When an O atom (bonded to 1 Ga and 2 Zn; 1.66 Å from the defect) at interstitial H (charge -1; as a hydroxyl; nearest metals Zn at 2.3 Å, Zn at 2.3 Å, Zn at 2.6 Å, Zn at 2.7 Å and In at 2.8 Å) in amorphous mixed oxide of indium, gallium and zinc in the atomic proportions 1:3:6 is calculated with r2SCAN meta-GGA (remark: not checked against measurements; a learned potential made the glass; metals trap two of the electrons, and in HSE06 such forms are almost never as stable as charge +1; without the cell's charged background, about 0.2 eV higher per unit of positive charge; with the core hole its sign may differ), the initial-state O 1s binding-energy shift (relative to its element's mean in the defect-free film) is 0.02 eV and the initial-state O 1s binding-energy shift (relative to the same atom without the defect) is 0.36 eV.
We ran r2SCAN meta-GGA on an O atom (bonded to 1 In and 2 Ga; 3.13 Å from the defect) at interstitial H (charge -1; as H on metal; nearest metals In at 1.9 Å, In at 2.3 Å, Ga at 3.0 Å, Ga at 3.1 Å and In at 3.2 Å) in amorphous In-Ga-O with In:Ga = 2:1 (remark: not checked against measurements; a learned potential made the glass; usually not the lowest form at this charge; without the cell's charged background, about 0.2 eV higher per unit of positive charge; with the core hole its sign may differ) and found that its initial-state O 1s binding-energy shift (relative to its element's mean in the defect-free film) is -0.53 eV and its initial-state O 1s binding-energy shift (relative to the same atom without the defect) is -0.18 eV.
We ran r2SCAN meta-GGA on an O atom (bonded to 1 In and 2 Ga; 2.93 Å from the defect) at an O vacancy (charge 0; the missing O was bonded to 2 Ga and 1 Zn; nearest metals Ga at 1.5 Å, Ga at 1.5 Å, Zn at 2.0 Å, Ga at 2.9 Å and Zn at 3.5 Å) in amorphous mixed oxide of indium, gallium and zinc in the atomic proportions 1:3:2 (remark: not checked against measurements; a learned potential made the glass; with the core hole its sign may differ) and found that its initial-state O 1s binding-energy shift (relative to its element's mean in the defect-free film) is -0.19 eV and its initial-state O 1s binding-energy shift (relative to the same atom without the defect) is 0.09 eV.
When an O atom (bonded to 1 In and 3 Zn; 2.22 Å from the defect) at an O vacancy (charge +2; the missing O was bonded to 1 In, 1 Ga and 2 Zn; nearest metals Zn at 2.1 Å, Zn at 2.3 Å, Ga at 2.3 Å, In at 2.6 Å and Ga at 2.9 Å) in amorphous mixed oxide of indium, gallium and zinc in the atomic proportions 1:1:4 is calculated with r2SCAN meta-GGA (remark: not checked against measurements; a learned potential made the glass; without the cell's charged background, about 0.2 eV higher per unit of positive charge; with the core hole its sign may differ), the initial-state O 1s binding-energy shift (relative to its element's mean in the defect-free film) is 1.14 eV and the initial-state O 1s binding-energy shift (relative to the same atom without the defect) is 0.89 eV.
When an O atom (bonded to 2 Ga and 1 Zn; 2.80 Å from the defect) at an O vacancy holding one H (charge +1; as H on metal; the missing O was bonded to 3 Ga; nearest metals Ga at 1.7 Å, Ga at 2.3 Å, Ga at 2.5 Å, Ga at 2.9 Å and Ga at 3.3 Å) in amorphous Ga-Zn-O with Ga:Zn = 5:1 is calculated with r2SCAN meta-GGA (remark: not checked against measurements; a learned potential made the glass; without the cell's charged background, about 0.2 eV higher per unit of positive charge; with the core hole its sign may differ), the initial-state O 1s binding-energy shift (relative to its element's mean in the defect-free film) is -0.43 eV and the initial-state O 1s binding-energy shift (relative to the same atom without the defect) is -0.14 eV.
When an O atom (bonded to 1 In and 2 Ga; 3.15 Å from the defect) at an O vacancy holding two H (charge +2; as one H on metal and a hydroxyl; the missing O was bonded to 2 Ga and 1 Zn; nearest metals Ga at 1.8 Å, Ga at 1.9 Å, Zn at 2.6 Å, Ga at 2.9 Å and Ga at 3.7 Å) in amorphous mixed oxide of indium, gallium and zinc in the atomic proportions 1:4:1 is calculated with r2SCAN meta-GGA (remark: not checked against measurements; a learned potential made the glass; without the cell's charged background, about 0.2 eV higher per unit of positive charge; with the core hole its sign may differ), the initial-state O 1s binding-energy shift (relative to its element's mean in the defect-free film) is 0.39 eV and the initial-state O 1s binding-energy shift (relative to the same atom without the defect) is 0.14 eV.
We ran r2SCAN meta-GGA on an O atom (bonded to 2 Ga and 1 Zn; to 2 Ga and 2 Zn without the defect; 1.81 Å from the defect) at interstitial H (charge -1; as a hydroxyl; nearest metals Zn at 2.3 Å, Zn at 2.4 Å, Ga at 2.6 Å, Zn at 2.9 Å and Ga at 2.9 Å) in amorphous Ga-Zn-O with Ga:Zn = 1:1 (remark: not checked against measurements; a learned potential made the glass; metals trap two of the electrons; includes a lasting rearrangement of the glass; without the cell's charged background, about 0.2 eV higher per unit of positive charge; with the core hole its sign may differ) and found that its initial-state O 1s binding-energy shift (relative to its element's mean in the defect-free film) is -0.18 eV and its initial-state O 1s binding-energy shift (relative to the same atom without the defect) is -0.18 eV.
When an O atom (bonded to 1 In, 2 Ga and 1 Zn; to 2 In and 1 Ga without the defect; 2.57 Å from the defect) at an O vacancy with one H 3.6 Å away (charge -1; as H on metal; the missing O was bonded to 2 In and 1 Ga; the metals nearest to the vacant site are Zn at 1.5 Å, In at 1.9 Å, Zn at 2.1 Å, Zn at 2.6 Å and Ga at 3.0 Å) in melt-quenched amorphous InGaZnO₄ (quench rate 270 K/ps) is calculated with r2SCAN meta-GGA (remark: not checked against measurements; a learned potential made the glass; metals trap two of the electrons, and in HSE06 such forms are almost never as stable as charge +1; includes a lasting rearrangement of the glass; without the cell's charged background, about 0.2 eV higher per unit of positive charge; with the core hole its sign may differ), the initial-state O 1s binding-energy shift (relative to its element's mean in the defect-free film) is 0.29 eV and the initial-state O 1s binding-energy shift (relative to the same atom without the defect) is -0.02 eV.
When an O atom (bonded to 2 In and 1 Ga; 2.97 Å from the defect) at an O vacancy (charge 0; the missing O was bonded to 4 In; nearest metals In at 1.7 Å, In at 2.1 Å, In at 2.1 Å, In at 2.3 Å and Ga at 3.3 Å) in amorphous mixed oxide of indium, gallium and zinc in the atomic proportions 3:2:1 is calculated with r2SCAN meta-GGA (remark: not checked against measurements; a learned potential made the glass; with the core hole its sign may differ), the initial-state O 1s binding-energy shift (relative to its element's mean in the defect-free film) is -0.45 eV and the initial-state O 1s binding-energy shift (relative to the same atom without the defect) is 0.07 eV.
When an O atom (neighbours Zn at 1.92 Å (which has 4 O), In at 2.05 Å (5 O), In at 2.12 Å (5 O); 2.47 Å from the defect) at an O vacancy (charge +2; the missing O was bonded to 3 In; nearest metals In at 2.2 Å, In at 2.4 Å, In at 2.7 Å, Zn at 2.9 Å and In at 3.4 Å) in amorphous In-Zn-O with In:Zn = 5:1 is calculated with r2SCAN meta-GGA (remark: not checked against measurements; a learned potential made the glass; without the cell's charged background, about 0.2 eV higher per unit of positive charge; with the core hole its sign may differ), the initial-state O 1s binding-energy shift (relative to its element's mean in the defect-free film) is 0.36 eV and the initial-state O 1s binding-energy shift (relative to the same atom without the defect) is 1.04 eV.
When an O atom (bonded to 1 In and 2 Zn; 3.13 Å from the defect) at interstitial H (charge +1; as a hydroxyl; nearest metals In at 2.5 Å, Zn at 2.6 Å, In at 2.6 Å, Zn at 2.7 Å and Zn at 2.8 Å) in amorphous mixed oxide of indium, gallium and zinc in the atomic proportions 2:1:3 is calculated with r2SCAN meta-GGA (remark: not checked against measurements; a learned potential made the glass; without the cell's charged background, about 0.2 eV higher per unit of positive charge; with the core hole its sign may differ), the initial-state O 1s binding-energy shift (relative to its element's mean in the defect-free film) is -0.39 eV and the initial-state O 1s binding-energy shift (relative to the same atom without the defect) is 0.06 eV.
We ran r2SCAN meta-GGA on an O atom (bonded to 3 In; 1.93 Å from the defect) at interstitial H (charge -1; as a hydroxyl; nearest metals In at 2.4 Å, Ga at 2.6 Å, In at 2.6 Å, In at 2.7 Å and In at 2.8 Å) in amorphous In-Ga oxide (In:Ga = 3:1) (remark: not checked against measurements; a learned potential made the glass; it may ionize in a larger cell; metals trap two of the electrons, and in HSE06 such forms are almost never as stable as charge +1; without the cell's charged background, about 0.2 eV higher per unit of positive charge; with the core hole its sign may differ) and found that its initial-state O 1s binding-energy shift (relative to its element's mean in the defect-free film) is -0.33 eV and its initial-state O 1s binding-energy shift (relative to the same atom without the defect) is -0.03 eV.
When an O atom (bonded to 2 In and 1 Zn; 2.93 Å from the defect) at an O vacancy holding one H (charge -1; as H on metal; the missing O was bonded to 2 In, 1 Ga and 1 Zn; nearest metals Zn at 1.9 Å, In at 2.3 Å, In at 2.3 Å, Ga at 2.5 Å and In at 3.4 Å) in amorphous mixed oxide of indium, gallium and zinc in the atomic proportions 1:2:1 is calculated with r2SCAN meta-GGA (remark: not checked against measurements; a learned potential made the glass; it may ionize in a larger cell; metals trap two of the electrons, and in HSE06 such forms are almost never as stable as charge +1; without the cell's charged background, about 0.2 eV higher per unit of positive charge; with the core hole its sign may differ), the initial-state O 1s binding-energy shift (relative to its element's mean in the defect-free film) is -0.81 eV and the initial-state O 1s binding-energy shift (relative to the same atom without the defect) is -0.17 eV.
We ran r2SCAN meta-GGA on an O atom (bonded to 4 Zn; to 5 Zn without the defect; 2.54 Å from the defect) at an O vacancy (charge +2; the missing O was bonded to 1 Ga and 2 Zn; nearest metals Ga at 2.4 Å, Zn at 2.7 Å, Zn at 2.7 Å, Zn at 2.7 Å and Zn at 2.8 Å) in amorphous Ga-Zn-O with Ga:Zn = 1:5 (remark: not checked against measurements; a learned potential made the glass; without the cell's charged background, about 0.2 eV higher per unit of positive charge; with the core hole its sign may differ) and found that its initial-state O 1s binding-energy shift (relative to its element's mean in the defect-free film) is 0.42 eV and its initial-state O 1s binding-energy shift (relative to the same atom without the defect) is 0.24 eV.
When an O atom (bonded to 1 In and 2 Zn; 3.87 Å from the defect) at interstitial H (charge +1; as a hydroxyl; nearest metals Zn at 2.4 Å, Zn at 2.5 Å, In at 2.7 Å, In at 2.7 Å and Zn at 3.0 Å) in amorphous In-Zn-O with In:Zn = 1:2 is calculated with r2SCAN meta-GGA (remark: not checked against measurements; a learned potential made the glass; without the cell's charged background, about 0.2 eV higher per unit of positive charge; with the core hole its sign may differ), the initial-state O 1s binding-energy shift (relative to its element's mean in the defect-free film) is -0.31 eV and the initial-state O 1s binding-energy shift (relative to the same atom without the defect) is -0.11 eV.
We ran r2SCAN meta-GGA on an O atom (bonded to 2 In and 1 Ga; 3.76 Å from the defect) at interstitial H (charge -1; as H on metal; nearest metals Ga at 1.8 Å, In at 1.9 Å, In at 3.0 Å, In at 3.6 Å and In at 3.7 Å) in amorphous In-Ga-O with In:Ga = 1:1 (remark: not checked against measurements; a learned potential made the glass; usually not the lowest form at this charge; includes a lasting rearrangement of the glass; without the cell's charged background, about 0.2 eV higher per unit of positive charge; with the core hole its sign may differ) and found that its initial-state O 1s binding-energy shift (relative to its element's mean in the defect-free film) is -0.69 eV and its initial-state O 1s binding-energy shift (relative to the same atom without the defect) is -0.49 eV.
We ran r2SCAN meta-GGA on an O atom (bonded to 4 In; 3.44 Å from the defect) at an O vacancy (charge +2; the missing O was bonded to 2 In and 1 Zn; nearest metals Zn at 1.7 Å, In at 2.5 Å, In at 2.6 Å, In at 3.4 Å and In at 3.5 Å) in amorphous mixed oxide of indium, gallium and zinc in the atomic proportions 10:1:1 (remark: not checked against measurements; a learned potential made the glass; without the cell's charged background, about 0.2 eV higher per unit of positive charge; with the core hole its sign may differ) and found that its initial-state O 1s binding-energy shift (relative to its element's mean in the defect-free film) is 0.52 eV and its initial-state O 1s binding-energy shift (relative to the same atom without the defect) is 0.08 eV.
When an O atom (bonded to 1 In and 3 Zn; 3.21 Å from the defect) at an O vacancy (charge +2; the missing O was bonded to 4 Zn; nearest metals Zn at 1.7 Å, Zn at 2.4 Å, Zn at 2.7 Å, Zn at 2.9 Å and In at 3.1 Å) in amorphous In-Zn-O with In:Zn = 1:5 is calculated with r2SCAN meta-GGA (remark: not checked against measurements; a learned potential made the glass; includes a lasting rearrangement of the glass; without the cell's charged background, about 0.2 eV higher per unit of positive charge; with the core hole its sign may differ), the initial-state O 1s binding-energy shift (relative to its element's mean in the defect-free film) is 0.50 eV and the initial-state O 1s binding-energy shift (relative to the same atom without the defect) is 0.24 eV.
When an O atom (bonded to 2 In and 2 Zn; to 2 In and 1 Zn without the defect; 3.84 Å from the defect) at interstitial H (charge -1; as H on metal; nearest metals In at 1.8 Å, Zn at 1.9 Å, Ga at 2.7 Å, Zn at 2.8 Å and In at 3.6 Å) in amorphous In-Ga-Zn oxide (In:Ga:Zn = 2:1:2) is calculated with r2SCAN meta-GGA (remark: not checked against measurements; a learned potential made the glass; usually not the lowest form at this charge; includes a lasting rearrangement of the glass; without the cell's charged background, about 0.2 eV higher per unit of positive charge; with the core hole its sign may differ), the initial-state O 1s binding-energy shift (relative to its element's mean in the defect-free film) is -0.13 eV and the initial-state O 1s binding-energy shift (relative to the same atom without the defect) is 0.11 eV.
When an O atom (neighbours Ga at 1.85 Å (which has 4 O), Ga at 1.92 Å (4 O), Ga at 2.00 Å (4 O); 2.51 Å from the defect) at interstitial H (charge -1; as H on metal; nearest metals Zn at 1.7 Å, Ga at 1.8 Å, Ga at 2.7 Å, Zn at 2.8 Å and Zn at 3.0 Å) in amorphous Ga-Zn-O with Ga:Zn = 1:2 is calculated with r2SCAN meta-GGA (remark: not checked against measurements; a learned potential made the glass; usually not the lowest form at this charge; includes a lasting rearrangement of the glass; without the cell's charged background, about 0.2 eV higher per unit of positive charge; with the core hole its sign may differ), the initial-state O 1s binding-energy shift (relative to its element's mean in the defect-free film) is 0.53 eV and the initial-state O 1s binding-energy shift (relative to the same atom without the defect) is -0.27 eV.
When an O atom (bonded to 2 In and 1 Ga; 3.41 Å from the defect) at an O vacancy holding two H (charge +2; as one H on metal and a hydroxyl; the missing O was bonded to 2 Ga; nearest metals Ga at 1.8 Å, Ga at 2.0 Å, Ga at 2.7 Å, In at 3.3 Å and In at 3.5 Å) in amorphous In-Ga-O with In:Ga = 1:2 is calculated with r2SCAN meta-GGA (remark: not checked against measurements; a learned potential made the glass; without the cell's charged background, about 0.2 eV higher per unit of positive charge; with the core hole its sign may differ), the initial-state O 1s binding-energy shift (relative to its element's mean in the defect-free film) is 0.03 eV and the initial-state O 1s binding-energy shift (relative to the same atom without the defect) is 0.00 eV.
We ran r2SCAN meta-GGA on an O atom (bonded to 1 In, 1 Ga and 2 Zn; 3.26 Å from the defect) at interstitial H (charge +1; as a hydroxyl; nearest metals Ga at 2.3 Å, In at 2.5 Å, Ga at 2.8 Å, In at 2.9 Å and Zn at 3.0 Å) in amorphous mixed oxide of indium, gallium and zinc in the atomic proportions 5:1:3 (remark: not checked against measurements; a learned potential made the glass; includes a lasting rearrangement of the glass; without the cell's charged background, about 0.2 eV higher per unit of positive charge; with the core hole its sign may differ) and found that its initial-state O 1s binding-energy shift (relative to its element's mean in the defect-free film) is -0.21 eV and its initial-state O 1s binding-energy shift (relative to the same atom without the defect) is 0.01 eV.
We ran r2SCAN meta-GGA on an O atom (bonded to 3 Ga; 2.91 Å from the defect) at an O vacancy (charge 0; the missing O was bonded to 3 Ga; nearest metals Ga at 1.6 Å, Ga at 1.7 Å, Ga at 1.8 Å, Ga at 3.2 Å and Ga at 3.4 Å) in amorphous form of Ga₂O₃ (remark: not checked against measurements; a learned potential made the glass; with the core hole its sign may differ) and found that its initial-state O 1s binding-energy shift (relative to its element's mean in the defect-free film) is -0.40 eV and its initial-state O 1s binding-energy shift (relative to the same atom without the defect) is 0.01 eV.
We ran r2SCAN meta-GGA on an O atom (bonded to 3 Ga; 3.16 Å from the defect) (the lower in shift of 2 such) at interstitial H (charge -1; as a hydroxyl; nearest metals Ga at 2.3 Å, Ga at 2.8 Å, Ga at 2.8 Å, Ga at 2.8 Å and Ga at 3.2 Å) in amorphous In-Ga-O with In:Ga = 1:5 (remark: not checked against measurements; a learned potential made the glass; the structure isn't a minimum in HSE06; metals trap two of the electrons, and in HSE06 such forms are almost never as stable as charge +1; without the cell's charged background, about 0.2 eV higher per unit of positive charge; with the core hole its sign may differ) and found that its initial-state O 1s binding-energy shift (relative to its element's mean in the defect-free film) is -0.10 eV and its initial-state O 1s binding-energy shift (relative to the same atom without the defect) is -0.25 eV.